Simulation summary

formula; space group; system; method; theoretical band gap E_g [eV]; measured
rhombohedral BiGeTe3; R3m, rhombohedral; -; r²SCAN+rVV10; 0.00; -
tetragonal Ga2MgTe4; I-4, tetragonal; -; hybrid DFT (HSE06); 2.17; -
Th3PN3; R3m; -; DFT (r2SCAN); 1.61; -
rhombohedral Ge2Te3; R-3m, rhombohedral; -; vdW-DF-cx; 0.00; -
Sr2NbN3; C2/c; start: r²SCAN; GW (G0W0 from r²SCAN); 3.54; -
monoclinic YSbSe3; P21/m, monoclinic; -; hybrid DFT (HSE06); 1.38; -
MgO (magnesia); -; -; hybrid DFT (HSE06); 6.61; band gap 7.8 eV (direct)
TaNb2O6; P21/c; -; hybrid DFT (HSE06); 1.07; -
cubic Sc2BaSe4; Fd-3m, cubic; -; hybrid DFT (HSE06); 2.47; -
orthorhombic InMg2AgS4; Pmn21, orthorhombic; -; hybrid DFT (HSE06); 2.90; -
monoclinic Zr5N2; C2/m, monoclinic; -; DFT (r2SCAN); 0.00; -
monoclinic HgCa2Se3; Cc, monoclinic; -; G0W0 with spin-orbit coupling; 2.91; -